{"formula": "CaFe2O4-type La2BaO4", "case": "Ba vacancy diffusion, ion charge: 2, path: the easiest", "xc": "HSE06 on a learned potential's paths", "migration barrier [eV]": 0.60}
{"formula": "orthorhombic hafnium dioxide (HfO2)", "sg": "No. 29", "case": "S(i) diffusion, polar orthorhombic, +2 charge state", "xc": "DFT-r2SCAN", "migration barrier (along [0 0 1]) [eV]": 1.12, "upper bound on the migration barrier (within the (0 1 0) plane) [eV]": 1.69, "upper bound on the migration barrier (in all three dimensions) [eV]": 1.70}
{"formula": "tetragonal Sc4CSb2 (001) surface", "sg": "No. 139", "case": "terminated by Sc over Sb", "xc": "DFT-r2SCAN", "tensile surface stress averaged over directions [N/m]": 0.4}
{"formula": "AgIn0.1Ga0.9O2", "sg": "No. 166", "case": "random solid solution", "xc": "DFT-r2SCAN", "mixing energy [meV/atom]": 8.4, "interaction parameter [eV per shared site]": 0.372, "density [g/cm³]": 7.27, "volume above Vegard's law [%]": -0.1}